| compound | system | theory | remark | result |
|---|---|---|---|---|
| solution-phase Si-Si bond oxidation of Si(OH)$_3$-SiH$_3$ (Si cluster model, oxidizer: Br$_2$, solvent: water) | microsolvated by 3 additional waters, 1 mol/L etchant, concerted oxidation | ωB97M-V/C-PCM//B3LYP-D4 | this method missed its lab check; a structure keeps a stray imaginary mode | Gibbs free energy of the reactant complex relative to the separated reactants at 25 °C 22.5 kJ mol⁻¹ |
| the aqueous cleavage of the Si-O bond of Si(CH3)2(CH2OC(O)(C(CH3)(=CH2)))-OCH3 by acid hydrolysis with H3O⁺ | 3 further explicit waters, etchant at 1 mol/L, associative path | LC-ωPBE-D3(BJ)/SMD//B3LYP-D4 | this method missed its lab check | Gibbs free energy of the reactant complex relative to the separated reactants at 25 °C 21.3 kJ mol⁻¹; relative Gibbs energy of TS1 (Si-O bond forming and H transfer, 25 °C, separated reactants taken as zero) 59.8 kJ mol⁻¹; Gibbs free energy change for forming the intermediate adduct from the separated reactants at 25 °C 57.8 kJ mol⁻¹; Gibbs free energy ΔG at 25 °C of the second transition state, in which the Si–O bond breaks and H is transferred, referenced to infinitely separated reactants 60.6 kJ mol⁻¹; relative Gibbs energy of the post-reaction complex (25 °C, separated reactants as zero) 19.7 kJ mol⁻¹ |
| the aqueous cleavage of the Si-O bond of Si(C3H7)(OH)2-OSiH3 (a cluster model of a low-k film or a silane's monolayer) by HF with H3O⁺ | 3 further explicit waters, etchant at 1 mol/L, its parts already together, associative path | PBE0-D3(BJ)/SMD//B3LYP-D4 | this method missed its lab check | Gibbs free energy of the reactant complex relative to the separated reactants at 25 °C 15.9 kJ mol⁻¹; relative Gibbs free energy of TS1 (Si-F bond forming and 3 H transfers, 25 °C, separated reactants set to zero) 71.5 kJ mol⁻¹; Gibbs free energy of the first intermediate (adduct) relative to the separated reactants at 25 °C 34.3 kJ mol⁻¹; G(TS2, 2 H transfers) − G(separated reactants) at 25 °C 56.8 kJ mol⁻¹; Gibbs free energy of the second intermediate (adduct) relative to the separated reactants at 25 °C 56.9 kJ mol⁻¹; relative Gibbs energy of the post-reaction complex (25 °C, separated reactants as zero) 3.7 kJ mol⁻¹ |
| acidic hydrolysis of SiCl$_3$-Cl with H$_3$O⁺ in aqueous solution (Si–Cl bond scission) | 1 M etchant, 3 more waters treated explicitly, associative channel | ωB97M-V/SMD//B3LYP-D4 | this method missed its lab check; probably too high, as the hydronium must stay beside the bond | Gibbs free energy of the reactant complex relative to the separated reactants at 25 °C 50.5 kJ mol⁻¹; Gibbs free energy change at 25 °C from the separated reactants to transition state 1 (Si-O bond-forming step) 80.2 kJ mol⁻¹; Gibbs free energy change for forming the intermediate adduct from the separated reactants at 25 °C 65.5 kJ mol⁻¹; free energy at 25 °C of the transition state TS2 for Si–Cl cleavage with 2-fold H transfer relative to the reactants at infinite separation 78.9 kJ mol⁻¹; relative Gibbs energy of the post-reaction complex (25 °C, separated reactants as zero) 27.5 kJ mol⁻¹ |
| Si–C bond cleavage by aqueous OH⁻ in the low-k organosilicate cluster model Si(OH)$_3$-CH$_3$ | 1 M etchant, 3 more waters treated explicitly, associative channel | r²SCAN-D4/SMD//B3LYP-D4 | this method missed its lab check | Gibbs free energy of the reactant complex relative to the separated reactants at 25 °C -5.6 kJ mol⁻¹; Gibbs free energy change at 25 °C from the separated reactants to transition state 1 (Si-O bond-forming step) 47.6 kJ mol⁻¹; Gibbs free energy change for forming the intermediate adduct from the separated reactants at 25 °C 38.0 kJ mol⁻¹; G$_{rel}$(TS2) at 25 °C (Si–C bond rupture and H transfer, separated reactants = 0) 122.9 kJ mol⁻¹; relative Gibbs energy of the post-reaction complex (25 °C, separated reactants as zero) -104.9 kJ mol⁻¹ |
| Si–N bond-breaking reaction between OH⁻ and a cluster mimicking silicon nitride (Si(NH$_2$)(OH)$_2$-NHSiH$_3$) under aqueous conditions | 1 M etchant, 3 more waters treated explicitly, associative channel | ωB97M-V/SMD//B3LYP-D4 | this method missed its lab check | Gibbs free energy of the reactant complex relative to the separated reactants at 25 °C 1.3 kJ mol⁻¹; Gibbs free energy change at 25 °C from the separated reactants to transition state 1 (Si-O bond-forming step) 44.7 kJ mol⁻¹; Gibbs free energy of the first intermediate (adduct) relative to the separated reactants at 25 °C 17.7 kJ mol⁻¹; ΔG‡(TS2, H transfer) measured from the separated reactants at 25 °C 37.7 kJ mol⁻¹; Gibbs free energy of the second intermediate (adduct) relative to the separated reactants at 25 °C 7.6 kJ mol⁻¹; G(TS3, H transfer) − G(isolated reactants) at 25 °C 7.6 kJ mol⁻¹ |
| the aqueous oxidation of the Ge-Si bond of Ge(SiH3)2F-SiH3 (a cluster model of SiGe) by H2O2 | 3 further explicit waters, etchant at 1 mol/L, multistep oxidation | ωB97M-V/C-PCM//B3LYP-D4 | this method missed its lab check | Gibbs free energy of the reactant complex relative to the separated reactants at 25 °C 22.8 kJ mol⁻¹; relative Gibbs free energy of TS1 (Si-O bond forming and 2 H transfers, 25 °C, separated reactants set to zero) 97.3 kJ mol⁻¹; free energy of the intermediate before bond cleavage with respect to the isolated reactants at 25 °C 90.7 kJ mol⁻¹; Gibbs energy of the second transition state relative to the separated reactants (Ge-O forms, Ge-Si breaks, O-O breaks and 2 H transfers, 25 °C) 108.9 kJ/mol; relative Gibbs energy of the post-reaction complex (25 °C, separated reactants as zero) -424.0 kJ mol⁻¹ |
| H$_3$O⁺-promoted hydrolysis of the Si–N bond of the Si3N4 model cluster Si(NH$_2$)$_2$(OH)-N(SiH$_3$)$_2$ in water | 1 M etchant, 3 more waters treated explicitly, associative channel | DLPNO-CCSD(T)/CBS//B3LYP-D4 plus ωB97M-V/SMD solvation | this method missed its lab check | Gibbs free energy of the reactant complex relative to the separated reactants at 25 °C -11.5 kJ mol⁻¹; Gibbs free energy change at 25 °C from the separated reactants to transition state 1 (Si-O bond-forming step) 8.5 kJ mol⁻¹; Gibbs free energy of the first intermediate (adduct) relative to the separated reactants at 25 °C -8.4 kJ mol⁻¹; G(TS2, 3 H transfers) − G(separated reactants) at 25 °C 21.1 kJ mol⁻¹; Gibbs free energy of the second intermediate (adduct) relative to the separated reactants at 25 °C -65.2 kJ mol⁻¹; G(TS3, Si-O forming) − G(separated reactants) at 25 °C -25.4 kJ mol⁻¹ |
| aqueous-phase scission of the gallium–oxygen bond in Ga(OH)$_2$(H$_2$O)-OGa(OH)$_2$(H$_2$O) (a molecular model for Ga$_2$O$_3$) by the H$_2$PO$_4$⁻ ion | explicit solvation by 3 further H2O, 1 mol dm⁻³ etchant, mechanism in which the metal first coordinates the new ligand | LC-ωPBE-D3(BJ)/SMD//B3LYP-D4 | this method missed its lab check; includes the metal's uptake of water; the metal may hold too few waters; forms with a further bridge, which can be much lower, were left out | Gibbs free energy of the reactant complex relative to the separated reactants at 25 °C -22.5 kJ mol⁻¹; Gibbs free energy change at 25 °C from the separated reactants to transition state 1 (Ga-O bond-forming step) 5.3 kJ mol⁻¹; Gibbs free energy change from the separated reactants to the bond-intact intermediate bearing a new non-water ligand on the metal center at 25 °C -39.2 kJ mol⁻¹; Gibbs free energy of TS2 (Ga–O bond cleavage) relative to the separated reactants at 25 °C -15.4 kJ mol⁻¹; relative Gibbs energy of the post-reaction complex (25 °C, separated reactants as zero) -21.0 kJ mol⁻¹ |
| the aqueous cleavage of the Si-N bond of Si(NH2)3-NH2 (a cluster model of silicon nitride) by HF with acetic acid | 3 further explicit waters, etchant at 1 mol/L, its parts already together, associative path | LC-ωPBE-D3(BJ)/SMD//B3LYP-D4 | this method missed its lab check | Gibbs free energy of the reactant complex relative to the separated reactants at 25 °C -19.9 kJ mol⁻¹; Gibbs free energy change at 25 °C from the separated reactants to transition state 1 (Si-F bond-forming step) -4.4 kJ mol⁻¹; Gibbs free energy of the first intermediate (adduct) relative to the separated reactants at 25 °C -55.3 kJ mol⁻¹; Gibbs free energy of the second intermediate (adduct) relative to the separated reactants at 25 °C -79.9 kJ mol⁻¹; Int3 adduct free energy vs. free reactants (25 °C) -45.9 kJ mol⁻¹; G$_{rel}$ of the 4th intermediate (adduct, 25 °C, separated reactants as reference) -65.0 kJ mol⁻¹ |
| the aqueous cleavage of the Si-Ge bond of SiH2(OH)-Ge(SiH3)3 (a cluster model of SiGe) by HF2⁻ | 3 further explicit waters, etchant at 1 mol/L, associative path | ωB97M-V/C-PCM//B3LYP-D4 | this method missed its lab check | Gibbs free energy of the reactant complex relative to the separated reactants at 25 °C 22.9 kJ mol⁻¹; Gibbs free energy of the first intermediate (adduct) relative to the separated reactants at 25 °C 26.0 kJ mol⁻¹; Gibbs free energy of the second intermediate (bond cleaved, new group on the central atom) relative to the separated reactants at 25 °C -1.1 kJ mol⁻¹; G(TS3, H transfer) − G(isolated reactants) at 25 °C 19.9 kJ mol⁻¹; relative Gibbs energy of the post-reaction complex (25 °C, separated reactants as zero) -75.8 kJ mol⁻¹ |
| the aqueous cleavage of the Si-Ge bond of SiH3-GeH3 (a cluster model of SiGe) by HF2⁻ | 3 further explicit waters, etchant at 1 mol/L, associative path | ωB97M-V/SMD//B3LYP-D4 | this method missed its lab check | Gibbs free energy of the reactant complex relative to the separated reactants at 25 °C 29.3 kJ mol⁻¹; Gibbs free energy change at 25 °C from the separated reactants to transition state 1 (Si-F bond-forming step) 59.7 kJ mol⁻¹; Gibbs free energy of the first intermediate (adduct) relative to the separated reactants at 25 °C 53.1 kJ mol⁻¹; Gibbs free energy of the second intermediate (bond cleaved, new group on the central atom) relative to the separated reactants at 25 °C 62.7 kJ mol⁻¹; Gibbs free energy of TS3 (2 H transfers) relative to the separated reactants at 25 °C 79.5 kJ mol⁻¹; relative Gibbs energy of the post-reaction complex (25 °C, separated reactants as zero) -64.9 kJ mol⁻¹ |
| Si–N bond cleavage by HF together with H$_3$O⁺ in the silicon nitride cluster model Si(NH$_2$)$_3$-N(SiH$_3$)$_2$ in aqueous solution | microsolvated by 3 additional H2O, c(preassociated etchant) = 1 mol/L, associative path | PBE0-D3(BJ)/SMD//B3LYP-D4 | this method missed its lab check | Gibbs free energy of the reactant complex relative to the separated reactants at 25 °C -31.7 kJ mol⁻¹; Gibbs free energy change at 25 °C from the separated reactants to transition state 1 (Si-O bond-forming step) -22.2 kJ mol⁻¹; Gibbs free energy of the first intermediate (adduct) relative to the separated reactants at 25 °C -40.8 kJ mol⁻¹; Gibbs free energy of the second intermediate (adduct) relative to the separated reactants at 25 °C -91.9 kJ mol⁻¹; Int3 adduct free energy vs. free reactants (25 °C) -87.3 kJ mol⁻¹; G$_{rel}$ (TS4, Si-F formation, 25 °C, zero at separated reactants) -55.4 kJ mol⁻¹ |
| water-induced Si–O bond scission in aqueous Si(OH)$_3$-OSiH$_3$ (a molecular model of SiO$_2$) | associative mechanism, in pure water, 3 extra water molecules treated explicitly | DLPNO-CCSD(T)/CBS//B3LYP-D4 plus ωB97M-V/SMD solvation | this method missed its lab check | Gibbs free energy of the reactant complex relative to the separated reactants at 25 °C 13.2 kJ mol⁻¹; Gibbs free energy of the first intermediate (adduct) relative to the separated reactants at 25 °C 61.1 kJ mol⁻¹; Gibbs free energy of the second intermediate (adduct) relative to the separated reactants at 25 °C 95.3 kJ mol⁻¹; Int3 adduct free energy vs. free reactants (25 °C) 79.8 kJ mol⁻¹; Gibbs free energy of the fourth transition state (Si-O bond cleavage) relative to the separated reactants at 25 °C 81.7 kJ mol⁻¹; relative Gibbs energy of the post-reaction complex (25 °C, separated reactants as zero) 27.4 kJ mol⁻¹ |
| Ti-O bond-breaking reaction in wet etching of Ti silicate by aqueous HF (cluster model Ti(OH)$_3$-OSi(OH)$_3$) | explicit solvation by 3 further H2O, 1 mol dm⁻³ etchant, mechanism in which the metal first coordinates the new ligand | PBE0-D3(BJ)/SMD//B3LYP-D4 | this method missed its lab check; includes the metal's uptake of water; the metal may hold too few waters; forms with a further bridge, which can be much lower, were left out | Gibbs free energy of the reactant complex relative to the separated reactants at 25 °C 3.9 kJ mol⁻¹; relative Gibbs energy of TS1 (Ti-F bond forming and H transfer, 25 °C, separated reactants taken as zero) 12.7 kJ mol⁻¹; Gibbs free energy at 25 °C of intermediate Int1 (after the metal binds a new ligand other than water, before bond cleavage) referenced to the infinitely separated reactants -28.6 kJ mol⁻¹; ΔG‡(TS2, H transfer) measured from the separated reactants at 25 °C 3.9 kJ mol⁻¹; Gibbs free energy of the second intermediate (bond intact, new non-water ligand on the metal) relative to the separated reactants at 25 °C 1.6 kJ mol⁻¹; G$_{rel}$ of the 3rd TS (Ti-O bond-breaking step, T = 25 °C, zero at isolated reactants) 4.0 kJ mol⁻¹ |
| the aqueous cleavage of the Si-P bond of SiH2(OH)-PH2 (a cluster model of phosphorus-doped silicon) by F⁻ | 3 further explicit waters, etchant at 1 mol/L, associative path | PBE0-D3(BJ)/SMD//B3LYP-D4 | this method missed its lab check | Gibbs free energy of the reactant complex relative to the separated reactants at 25 °C 17.4 kJ mol⁻¹; Gibbs free energy change at 25 °C from the separated reactants to transition state 1 (Si-F bond-forming step) 44.7 kJ mol⁻¹; Gibbs free energy of the first intermediate (adduct) relative to the separated reactants at 25 °C 33.8 kJ mol⁻¹; Gibbs free energy of TS2 (Si–P bond cleavage) relative to the separated reactants at 25 °C 43.6 kJ mol⁻¹; Gibbs free energy of the second intermediate (bond cleaved, new group on the central atom) relative to the separated reactants at 25 °C 30.9 kJ mol⁻¹; G(TS3, H transfer) − G(isolated reactants) at 25 °C 29.5 kJ mol⁻¹ |
| the aqueous cleavage of the Ta-N bond of TaO(OH)2-NHTaO(OH)2 (a cluster model of the oxidised surface of a nitride of Ta) by H3PO4 | 3 further explicit waters, etchant at 1 mol/L, a path on which the metal first binds the new group | LC-ωPBE-D3(BJ)/SMD//B3LYP-D4 | this method missed its lab check; includes the metal's uptake of water; the metal may hold too few waters; forms with a further bridge, which can be much lower, were left out | Gibbs free energy of the reactant complex relative to the separated reactants at 25 °C -103.1 kJ mol⁻¹; Gibbs free energy change at 25 °C from the separated reactants to transition state 1 (Ta-O bond-forming step) -85.4 kJ mol⁻¹; Gibbs free energy change from the separated reactants to the bond-intact intermediate bearing a new non-water ligand on the metal center at 25 °C -137.9 kJ mol⁻¹; Gibbs free energy of TS2 (Ta–N bond cleavage) relative to the separated reactants at 25 °C -92.1 kJ mol⁻¹; relative Gibbs energy of the post-reaction complex (25 °C, separated reactants as zero) -178.4 kJ mol⁻¹ |
| the aqueous cleavage of the Si-N bond of Si(NHSiH3)2F-NHSiH3 (a cluster model of silicon nitride) by H2F3⁻ | 3 further explicit waters, etchant at 1 mol/L, associative path | ωB97M-V/SMD//B3LYP-D4 | this method missed its lab check | Gibbs free energy of the reactant complex relative to the separated reactants at 25 °C 25.2 kJ mol⁻¹; relative Gibbs energy of TS1 (Si-F bond forming and H transfer, 25 °C, separated reactants taken as zero) 43.5 kJ mol⁻¹; Gibbs free energy of the first intermediate (adduct) relative to the separated reactants at 25 °C 10.1 kJ mol⁻¹; G(TS2, 4 H transfers) − G(separated reactants) at 25 °C 23.2 kJ mol⁻¹; Gibbs free energy of the second intermediate (adduct) relative to the separated reactants at 25 °C -8.9 kJ mol⁻¹; Int3 adduct free energy vs. free reactants (25 °C) -12.2 kJ mol⁻¹ |
| oxidation of the Si–Ge linkage in the SiGe model compound SiH$_3$–GeH$_3$ with AcOOH in H2O | microsolvated by 3 additional waters, 1 mol/L etchant, concerted oxidation | ωB97M-V/SMD//B3LYP-D4 | this method missed its lab check | Gibbs free energy of the reactant complex relative to the separated reactants at 25 °C 23.5 kJ mol⁻¹; Gibbs energy of the transition state relative to the separated reactants (Si-O forms, Ge-O forms, Si-Ge breaks, O-O breaks and H transfer, 25 °C) 114.9 kJ/mol; relative Gibbs energy of the post-reaction complex (25 °C, separated reactants as zero) -412.1 kJ mol⁻¹ |
| OH⁻-induced Si–H bond rupture in SiH(SiH$_3$)$_2$-H (a molecular model of silicon) in aqueous media | 1 M etchant, 4 more waters treated explicitly, associative channel | r²SCAN-D4/SMD//B3LYP-D4 | this method missed its lab check | Gibbs free energy of the reactant complex relative to the separated reactants at 25 °C 28.7 kJ mol⁻¹; Gibbs free energy change at 25 °C from the separated reactants to transition state 1 (Si-O bond-forming step) 47.6 kJ mol⁻¹; Gibbs free energy of the first intermediate (adduct) relative to the separated reactants at 25 °C 40.8 kJ mol⁻¹; Gibbs free energy of TS2 (Si–H bond cleavage) relative to the separated reactants at 25 °C 65.0 kJ mol⁻¹; Gibbs free energy of the second intermediate (bond cleaved, new group on the central atom) relative to the separated reactants at 25 °C 50.4 kJ mol⁻¹; relative Gibbs energy of the post-reaction complex (25 °C, separated reactants as zero) -59.2 kJ mol⁻¹ |
| Si-N bond breaking by HF(aq) plus H$_3$O⁺(aq) in SiCN modeled as a Si(NH$_2$)$_3$-NHCH$_3$ cluster | microsolvated by 3 additional H2O, c(preassociated etchant) = 1 mol/L, associative path | ωB97M-V/C-PCM//B3LYP-D4 | this method missed its lab check | Gibbs free energy of the reactant complex relative to the separated reactants at 25 °C -59.6 kJ mol⁻¹; Gibbs free energy change at 25 °C from the separated reactants to transition state 1 (Si-O bond-forming step) -47.0 kJ mol⁻¹; Gibbs free energy of the first intermediate (adduct) relative to the separated reactants at 25 °C -87.2 kJ mol⁻¹; G(TS2, 3 H transfers) − G(separated reactants) at 25 °C -69.8 kJ mol⁻¹; Gibbs free energy of the second intermediate (adduct) relative to the separated reactants at 25 °C -114.8 kJ mol⁻¹; Gibbs free energy of TS3 (2 H transfers) relative to the separated reactants at 25 °C -93.9 kJ mol⁻¹ |
| the aqueous cleavage of the Si-Si bond of SiH2(SiH3)-SiH3 (a cluster model of silicon) by HF with H3O⁺ | 3 further explicit waters, etchant at 1 mol/L, its parts already together, direct path with no adduct | ωB97M-V/SMD//B3LYP-D4 | this method missed its lab check | Gibbs free energy of the reactant complex relative to the separated reactants at 25 °C 33.7 kJ mol⁻¹; ΔG‡ relative to separated reactants (Si-F forming, Si-Si breaking, 3 H transfers, 25 °C) 137.2 kJ mol⁻¹; relative Gibbs energy of the post-reaction complex (25 °C, separated reactants as zero) -48.8 kJ mol⁻¹ |
| the aqueous cleavage of the Si-N bond of Si(NH2)3-N(SiH3)2 (a cluster model of silicon nitride) by F⁻ | 3 further explicit waters, etchant at 1 mol/L, associative path | DLPNO-CCSD(T)/CBS//B3LYP-D4 plus ωB97M-V/SMD solvation | this method missed its lab check | Gibbs free energy of the reactant complex relative to the separated reactants at 25 °C 30.5 kJ mol⁻¹; Gibbs free energy change at 25 °C from the separated reactants to transition state 1 (Si-F bond-forming step) 59.4 kJ mol⁻¹; Gibbs free energy change for forming the intermediate adduct from the separated reactants at 25 °C 52.1 kJ mol⁻¹; Gibbs free energy of TS2 (Si–N bond cleavage) relative to the separated reactants at 25 °C 88.2 kJ mol⁻¹; relative Gibbs energy of the post-reaction complex (25 °C, separated reactants as zero) 17.5 kJ mol⁻¹ |
| aqueous-phase scission of the silicon–nitrogen bond in Si(CH$_3$)$_3$-NHSiH$_3$ (a molecular model for SiCN) by the HF$_2$⁻ ion | 1 M etchant, 3 more waters treated explicitly, associative channel | ωB97M-V/C-PCM//B3LYP-D4 | this method missed its lab check | Gibbs free energy of the reactant complex relative to the separated reactants at 25 °C 33.7 kJ mol⁻¹; Gibbs free energy change at 25 °C from the separated reactants to transition state 1 (Si-F bond-forming step) 94.0 kJ mol⁻¹; Gibbs free energy change for forming the intermediate adduct from the separated reactants at 25 °C 56.9 kJ mol⁻¹; relative Gibbs energy of the post-reaction complex (25 °C, separated reactants as zero) 9.8 kJ mol⁻¹ |